Q: What does SOGGA give for Al2TeSe4 (I4/m, No. 87) (under uniaxial strain of -1% in the [110] direction)?
A: The lowest zone-centre optic mode frequency (negative when imaginary) is 93.38 cm^-1, the one-third of the trace of the high-frequency dielectric tensor is 10.40 and the static refractive index n(0) averaged over directions is 3.225.